We ran HSE03 on the (10-10) surface of Sr2Ni3 (P-3m1) (3.5 Å film) and found that its N(E) within ~0.2 eV of E$_{F}$ is 0.521 states/eV per atom, its spin polarisation near the Fermi level is 11.28 % and its largest local magnetic moment (spin contribution) is 0.911 μ_B. We ran N12-SX on TiZn3 (P63/mmc) and found that its calculated E$_{gap}$ is 0.00 eV. We ran HSE06@PBE on tetragonal TlS (I4/mcm) and found that its calculated smallest direct gap is 1.500 eV. As measured, TlS (TlS II, α-NaFeO2 type, R-3m) has an optical gap of 1.0 eV (298 K, metastable high-pressure phase, measured at ambient pressure; approximate, ±0.1 eV, optical absorption). When the (001) surface of InNbTi$_{2}$ (No. 63) (9.4-Å-thick slab) is calculated with r2SCAN+SOC, the vacuum work function is 4.36 eV. When WC-type ZrTe is calculated with DFT (LDA), the N(E) within ~0.4 eV of E$_{F}$ is 0.304 states/eV per atom. We ran SevenNet-0 (machine-learned potential) on the (101) surface of Ag$_{3}$Pt$_{2}$ (No. 139) (8.3-Å-thick slab) and found that its E$_{surf}$ is 1.31 J/m2. When Ga$_{4}$AlBN$_{4}$BiSb (No. 8) is calculated with r2SCAN+SOC (remark: doubtful: the cell and its end members may not have kept one structure), the mixing enthalpy with respect to Cm Ga$_{4}$AlBN$_{4}$Sb$_{2}$ and Cm Ga$_{4}$AlBN$_{4}$Bi$_{2}$ is 28.46 meV/atom. When the (11-20) surface of ordered Cd$_{0.8}$Zn$_{0.2}$S$_{0.8}$Te$_{0.2}$ (No. 160) (6.2-Å-thick slab) is calculated with r2SCAN+D3(BJ), the E$_{surf}$ is 0.48 J/m2. When a (100) thin film of Pt$_{8}$Fe (≈8-Å-thick layer, film plane {110} in the underlying cubic frame, outermost Pt exchanged for Pd) is calculated with hybrid DFT (HSE06), the calculated E$_{gap}$ is 0.00 eV. We ran MACE-MPA-0 (machine-learned potential) on TlSe-type InGaTe2 (I4/mcm) and found that its V/N is 31.4 Å3/atom. When Ga$_{3}$Zn$_{6}$Sr$_{2}$ (No. 189) is calculated with DFT (r2SCAN), the E$_{form}$ is -0.30 eV/atom. When a neutral vacant Al site (site 5 of 6) in Al$_{6}$RhIr$_{3}$ (No. 156) (30-atom host supercell) is calculated with OFR2, the N(E) within ~0.4 eV of E$_{F}$ is 0.485 states/eV per atom. We ran DFT-PBEsol on SnZnNb$_{4}$C$_{2}$ (No. 187) and found that its E$_{form}$ is -0.47 eV/atom. We ran hybrid DFT (HSE06) on Zn substituting for Cu (site 2 of 2) in BaSr3Cu2 (C2/m) (1 in 12) and found that its N(E) within ~0.4 eV of E$_{F}$ is 0.745 states/eV per atom. We ran r2SCAN+D3(BJ)-ATM on an isolated sheet of InSe$_{3}$ (No. 1) (2-layer slab) and found that its cleavage energy E$_{cl}$ is 0.27 J/m2. We ran r2SCANh on ordered Ba$_{0.5}$Sr$_{0.5}$Bi$_{2}$O$_{6}$ (No. 12) (remark: doubtful: it includes the strain energy of another functional's geometry) and found that its mixing enthalpy with respect to P-31m SrBi$_{2}$O$_{6}$ and P-31m BaBi$_{2}$O$_{6}$ is 6.391 meV/atom.